Calculated properties

With rev-vdW-DF2, we obtain for (CH$_3$)$_3$CNH$_2$(a) → CH$_3$C(CH$_2$)(CH$_3$)NH$_2$(a) + H(a) on the Rh(111) facet a C-H bond length in the transition state (breaking bond) of 1.52 Å, a transition-state imaginary-mode wavenumber with immobile slab atoms, sign dropped of 946 1/cm, a net charge on the adsorbate at the saddle point (Bader partitioning) of 0.13 e and a zero-point vibrational energy correction to the forward reaction barrier of -0.16 eV.